We ran TASK on WYSrKO6 [F-43m] and found that its calculated excess of the least direct gap over the band gap in TASK is 0.03 eV. We ran TASK on ZnSrOTe [P63mc] and found that its calculated excess of the least direct gap over the band gap in TASK is 0.04 eV. We ran TASK on In2Cd3S6 [Cm] and found that its calculated excess of the least direct gap over the band gap in TASK is 0.00 eV. When Ga2In6PtO8 [Fm-3m] is calculated with TASK, the calculated excess of the least direct gap over the band gap in TASK is 0.03 eV. When In2Mg3S6 [R3] is calculated with TASK, the calculated excess of the least direct gap over the band gap in TASK is 0.00 eV. We ran TASK on Ag2GeSeS2 [Cc] and found that its calculated excess of the least direct gap over the band gap in TASK is 0.00 eV. We ran TASK on ZnCd4Te5 [R3m] and found that its calculated excess of the least direct gap over the band gap in TASK is 0.00 eV. We ran TASK on Al4Te3S [P63mc] and found that its calculated excess of the least direct gap over the band gap in TASK is 0.75 eV.